ThFe2B2 (I4/mmm) by DFT-r2SCAN → magnetic moment 0.00 μ_B/atom
KBa (P-6m2) by DFT-PBE → magnetic moment 0.00 μ_B/atom
2H-niobium disulfide (P6_3/mmc) by optB86b-vdW → magnetic moment 0.00 μ_B/atom
Tl5BrF4 (P4) by r²SCAN+rVV10 → magnetic moment 0.00 μ_B/atom
K2SiF6 (potassium hexafluorosilicate) (P-3m1) by DFT-HSE06 → magnetic moment 0.00 μ_B/atom
Fe2TiO5 (ferric titanate) (C2/c) by PBE+U → magnetic moment 0.00 μ_B/atom
CaIn2S4 (Imma) by r²SCAN+rVV10 → magnetic moment 0.00 μ_B/atom
NaNbSe2 (R3m) by DFT-r2SCAN → magnetic moment 0.00 μ_B/atom
K2Mn5Cl12 (P2/m) by r²SCAN+U+rVV10 (remark: the magnetic order is undecided) → magnetic moment 1.32 μ_B/atom
orthorhombic perovskite zinc metagermanate by DFT-r2SCAN → magnetic moment 0.00 μ_B/atom
NbSBr (P2_1/m) by r²SCAN+rVV10 → magnetic moment 0.00 μ_B/atom
CoMn(TeO3)2 (Cm) by r²SCAN+U → magnetic moment 0.00 μ_B/atom
AgBi2O2Cl3 (P4/nmm) by r²SCAN+rVV10 → magnetic moment 0.00 μ_B/atom
NaNi2O3 (P2/m) by r²SCAN+U (remark: the magnetic order is undecided) → magnetic moment 0.00 μ_B/atom
BaBeAsH (P3m1) by DFT-r2SCAN → magnetic moment 0.00 μ_B/atom
Na3In2RhS6 (C2/m) by r²SCANh → magnetic moment 0.00 μ_B/atom
Fe3As (Pm-3m) by DFT-PBE → magnetic moment 1.94 μ_B/atom
LaHf4Zn8 (P6/mmm) by DFT-PBEsol → magnetic moment 0.00 μ_B/atom
CsBePO4 (cesium beryllium phosphate) (Pnma) by r²SCAN0 → magnetic moment 0.00 μ_B/atom
TlCuThSe3 (Cmcm) by DFT-PBE → magnetic moment 0.00 μ_B/atom
Ca2Be2ZrN4 (P-1) by DFT-r2SCAN → magnetic moment 0.00 μ_B/atom
Ti2VB6 (P6/mmm) by DFT-r2SCAN → magnetic moment 0.00 μ_B/atom
CuInP2Se6 (CIPSe) (P-31c) by r²SCAN+rVV10 → magnetic moment 0.00 μ_B/atom
Tc2Be3B (P63/mmc) by DFT-r2SCAN → magnetic moment 0.00 μ_B/atom